Calculated properties

According to DFT-r2SCAN, Zr$_5$Sn$_2$C$_3$ (R$\bar{3}$m, rhombohedral) has a crystallographic density D$_x$ of 7.09 g cm⁻³, a formation energy ΔE$_{cp}$ relative to the most competing phases of -2 meV atom⁻¹, a crystal binding energy relative to isolated atoms of 6.71 eV per atom and a DOS at E$_F$ of 0.27 per eV per atom.
According to r2SCAN+rVV10, Li$_2$Mg$_3$Si$_2$ (R$\bar{3}$m, rhombohedral) has a crystallographic density D$_x$ of 1.92 g cm⁻³, a formation energy ΔE$_{cp}$ relative to the most competing phases of 39 meV atom⁻¹, a crystal binding energy relative to isolated atoms of 2.82 eV per atom and a DOS at E$_F$ of 0.12 per eV per atom.
According to DFT-r2SCAN, Mg$_2$Au$_5$Al (Pbam, orthorhombic) has a crystallographic density D$_x$ of 12.95 g cm⁻³, a formation energy ΔE$_{cp}$ relative to the most competing phases of 6 meV atom⁻¹, a crystal binding energy relative to isolated atoms of 3.48 eV per atom and a DOS at E$_F$ of 0.25 per eV per atom.
At the r2SCANh level, PbY16Zn7S32 (P-43m) shows a crystallographic density D$_x$ of 3.83 g cm⁻³ and a formation energy ΔE$_{cp}$ relative to the most competing phases of 59 meV atom⁻¹.
At the r2SCAN+rVV10 level, Sr$_9$Sn$_3$O$_2$ (P4/mmm, tetragonal) shows a crystallographic density D$_x$ of 4.68 g cm⁻³, a formation energy ΔE$_{cp}$ relative to the most competing phases of 41 meV atom⁻¹, a crystal binding energy relative to isolated atoms of 3.77 eV per atom and a DOS at E$_F$ of 0.09 per eV per atom.
At the DFT-r2SCAN level, ScPdP (Pnma, orthorhombic) shows a crystallographic density D$_x$ of 6.40 g cm⁻³, a formation energy ΔE$_{cp}$ relative to the most competing phases of -58 meV atom⁻¹, a crystal binding energy relative to isolated atoms of 5.17 eV per atom and a DOS at E$_F$ of 0.03 per eV per atom.
At the r2SCAN+rVV10 level, KUBr6 (R-3) shows a crystallographic density D$_x$ of 4.63 g cm⁻³, a formation energy ΔE$_{cp}$ relative to the most competing phases of -34 meV atom⁻¹ and a crystal binding energy relative to isolated atoms of 3.57 eV per atom.
According to r2SCAN+rVV10, AgIn$_2$I$_3$ (Pnma, orthorhombic) has a crystallographic density D$_x$ of 5.44 g cm⁻³, a formation energy ΔE$_{cp}$ relative to the most competing phases of 60 meV atom⁻¹ and a crystal binding energy relative to isolated atoms of 2.53 eV per atom.
At the DFT-r2SCAN level, KMo2SbO8 (P-1) shows a crystallographic density D$_x$ of 4.29 g cm⁻³, a formation energy ΔE$_{cp}$ relative to the most competing phases of -4 meV atom⁻¹ and a crystal binding energy relative to isolated atoms of 5.15 eV per atom.
Experimentally, SnTe (Fm-3m) has a density of 6.445 g/cm³ (single crystal, 300 K) and a cohesive energy of 568 kJ/mol (heats of formation). At the r2SCAN+rVV10 level, alpha-SnTe shows a crystallographic density D$_x$ of 6.40 g cm⁻³, a formation energy ΔE$_{cp}$ relative to the most competing phases of -40 meV atom⁻¹ and a crystal binding energy relative to isolated atoms of 3.27 eV per atom.
At the DFT-r2SCAN level, RbMo3S3 (P63/m) shows a crystallographic density D$_x$ of 4.91 g cm⁻³, a formation energy ΔE$_{cp}$ relative to the most competing phases of -44 meV atom⁻¹ and a crystal binding energy relative to isolated atoms of 4.74 eV per atom.
At the DFT-r2SCAN level, YIrSi$_3$ (I4mm, tetragonal) shows a crystallographic density D$_x$ of 7.12 g cm⁻³, a formation energy ΔE$_{cp}$ relative to the most competing phases of 5 meV atom⁻¹, a crystal binding energy relative to isolated atoms of 5.88 eV per atom and a DOS at E$_F$ of 0.25 per eV per atom.
At the DFT-HSE06 level, Zr$_3$Al$_3$N (Fd$\bar{3}$m, cubic) shows a crystallographic density D$_x$ of 5.34 g cm⁻³ and a formation energy ΔE$_{cp}$ relative to the most competing phases of 41 meV atom⁻¹.
According to DFT-r2SCAN, Pb$_4$Bi (R$\bar{3}$m, rhombohedral) has a crystallographic density D$_x$ of 11.01 g cm⁻³, a formation energy ΔE$_{cp}$ relative to the most competing phases of 48 meV atom⁻¹, a crystal binding energy relative to isolated atoms of 2.66 eV per atom and a DOS at E$_F$ of 0.52 per eV per atom.
According to r2SCAN+U, CoMn(PO$_4$)$_2$ (P2$_1$/m, monoclinic) has a crystallographic density D$_x$ of 3.77 g cm⁻³ and a formation energy ΔE$_{cp}$ relative to the most competing phases of 33 meV atom⁻¹.
At the DFT-r2SCAN level, Fe$_2$Co$_2$Ge (R$\bar{3}$m, rhombohedral) shows a crystallographic density D$_x$ of 8.73 g cm⁻³, a formation energy ΔE$_{cp}$ relative to the most competing phases of 11 meV atom⁻¹, a crystal binding energy relative to isolated atoms of 4.70 eV per atom and a DOS at E$_F$ of 0.28 per eV per atom.